Computed values

At the HSE06 (relaxed in HSE06) + transition-state theory with r2SCAN prefactors level, hydrogen interstitial defect in amorphous In-Ga-Zn oxide of metal composition In:Ga:Zn = 1:3:2 (168-atom sample no. 6) (remark: a learned potential made the glass; the activation energy is too high, to judge by measurements) shows a log10 of the defect diffusion coefficient in cm²/s at 100 °C, with the Fermi level at the CBM and trapping at charge -1 of -16.0, a log10 of the defect diffusion coefficient in cm²/s at 200 °C, with the Fermi level at the CBM and trapping at charge -1 of -12.7, a log10 of the defect diffusion coefficient in cm²/s at 300 °C, with the Fermi level at the CBM and trapping at charge -1 of -10.6 and a log10 of the defect diffusion coefficient in cm²/s at 400 °C, with the Fermi level at the CBM and trapping at charge -1 of -9.2. According to LC-ωPBE-D3(BJ)/SMD//B3LYP-D4, the cleavage of the Si–Ge bond by aqueous HF$_{2}$⁻ in the SiF$_{3}$-GeH$_{3}$ cluster model of SiGe (3 further explicit waters, etchant at 1 mol/L, associative path) (remark: this method missed its lab check) has a G$_{rel}$ of the reactant complex (RC) at 25 °C, with the infinitely separated reactants set to zero of 25.3 kJ mol⁻¹, an activation free energy from the separated reactants to the first transition state (Si–F bond formation) at 25 °C of 27.1 kJ mol⁻¹, a Gibbs free energy at 25 °C of adduct intermediate Int1 referenced to the infinitely separated reactants of -7.1 kJ mol⁻¹, a ΔG(separated reactants → TS2) for Si–F bond formation with transfer of H at 25 °C of 13.8 kJ mol⁻¹, a Gibbs energy ΔG of the 2nd intermediate (addition complex) relative to the infinitely separated reactants at 25 °C of -0.8 kJ mol⁻¹ and a relative Gibbs energy of TS3 (Si-Ge scission, 25 °C, separated reactants = 0) of 52.9 kJ mol⁻¹. At the HSE06 on r2SCAN geometries level, an O atom (bonded to 4 Zn at 1.92 to 2.07 Å) in In-Ga-Zn oxide (amorphous, 1:1:4 metal atomic ratio) (defect-free, quenched sample 4) (remark: such values missed their lab check; a learned potential made the glass) shows a NQCC C_Q for ¹⁷O of 1.30 MHz. According to HSE06, the point defect Ni$_{Si}$ in zinc-blende Si$_{0.5}$Ge$_{0.5}$ in F$\bar{4}$3m, No. 216 (an ordered alloy, net spin 1 μB at charge -1 and 2 μB at charge -2) (remark: the spin is unsure; such values missed their lab check) has a FWHM at 0 K of the luminescence from electron capture by a centre of charge -1 of 0.09 eV and an emission FWHM at 0 K for hole capture in charge state -2 of 0.08 eV. At the r2SCAN+rVV10 level, tetrakis(dimethylamido)hafnium adsorbed on a full inhibitor layer of isopropanol (bound by iPrOH → C3H7O* + ½ H2; 4.0 per nm²), less one molecule per cell, on pristine W(110) (1.48 nm² cell) (remark: not checked against measurements) shows an energy change on adsorption of the intact molecule (negative if bound) of -0.72 eV. At the HSE06 on r2SCAN geometries level, an O atom (neighbours Ga at 1.83 Å (which has 3 O), Ga at 1.86 Å (4 O), Zn at 2.05 Å (4 O); 2.79 Å from the defect) at an O vacancy (charge +1; the missing O was bonded to 1 Ga and 3 Zn; nearest metals Ga at 1.8 Å, Zn at 2.1 Å, Zn at 2.2 Å, Zn at 2.2 Å and In at 2.9 Å) in In-Ga-Zn oxide (amorphous, 1:1:2 metal atomic ratio) (remark: not checked against measurements; a learned potential made the glass; it may ionize in a larger cell; this form is never the stable one in HSE06) shows a ¹⁷O isotropic hyperfine coupling constant of -58.1 MHz, a principal ¹⁷O HFCC (smallest in magnitude) of -46.9 MHz, an intermediate-magnitude ¹⁷O A-tensor principal component of -47.1 MHz and a largest-magnitude ¹⁷O A-tensor principal component of -80.2 MHz. At the transition-state theory on r2SCAN+rVV10 level, butanethiol adsorbed on clean amorphous HfO$_{2}$ (1.19 nm² cell, gas at 10 Pa) (remark: one patch of a glass that a learned potential made) shows a log10 of the equilibrium fractional coverage of the molecular (non-dissociated) precursor state at 250 °C, ignoring its reactions of 0.0. According to r2SCAN+rVV10, the etch step (*Si)GeH2F → *SiF + GeH2(g) (GeH2 leaving) on Si(111):H (1 H per top Si) (1.15 nm² cell) (remark: the saddle covers only part of the step) has a change in surface-normal dipole per cell at the TS vs. the pre-reaction surface (outward positive) of 0.13 e Å, a transition-state Hirshfeld charge of the reacting silicon atom of 0.11 e, a transition-state Hirshfeld charge of the reacting germanium atom of 0.24 e and a transition-state Hirshfeld charge of the reacting fluorine atom of -0.14 e.